DFT results

Calculations on tetragonal KDyF<sub>4</sub> (P4/mmm) with r²SCAN yield an energy of formation of -4.0 eV per atom.
With HSE06, we obtain for tetragonal inverse spinel Zn<sub>2</sub>GeO<sub>4</sub> a net moment of 0.0 μB per atom.
With r²SCAN, we obtain for orthorhombic MnGe<sub>7</sub>O<sub>16</sub> (Immm) (temperature: 300) a share of the heat-carrying phonons' scattering that is by four-phonon collisions at 300 K by the Boltzmann equation in r2SCAN of 2.6 % and a free path beyond which half of the heat is carried at 300 K by the Boltzmann equation in r2SCAN of 101.1 nm.
With HSE06 with spin-orbit coupling where it matters, averaged at 300 K, we obtain for LiZnInAsP (Pmm2) a mean hole mass in HSE06 of 0.30 mₑ.